DFT results

RPBE on rescaled r2SCAN geometries gives H trapped at a vacancy of Nb in NbB2 [P6/mmm] (remark: not checked against measurements; the real crystal is probably full of vacancies, unlike this ideal one) a log10 of the vacancy concentration per host atom required to trap 50% of the H at 100 °C of -15.8, a log10 of the vacancy concentration per host atom required to trap 50% of the H at 400 °C of -9.3 and a log10 of the vacancy concentration per host atom required to trap 50% of the H at 800 °C of -6.2.
r2SCAN+rVV10 on rescaled r2SCAN geometries gives H at a vacancy trap on the Si sublattice of CoSi2 [Fm-3m] (remark: not checked against measurements) a log10 of the vacancy concentration per host atom required to trap 50% of the H at 100 °C of -13.6, a log10 of the vacancy concentration per host atom required to trap 50% of the H at 400 °C of -7.7 and a log10 of the vacancy concentration per host atom required to trap 50% of the H at 800 °C of -5.0.